DFT results

With r²SCAN, we obtain for GaN (space group P63mc) doped with 2.7×10²¹ cm⁻³ Hg (6.25% of the Ga sublattice) (neutral dopants in a periodic supercell, undoped r2SCAN lattice parameters) (remark: not checked against measurements) an average relative change in lattice parameter for an unconstrained cell of 0.895 %, a relative c-axis expansion expected on cell optimization of 1.451 %, a strain normal to the c axis if the cell were allowed to relax of 0.618 %, a linear lattice strain per unit dopant concentration of 3.26 Å^3 and a calculated strain-induced band-gap shift (dopant lattice strain only) of -0.208 eV.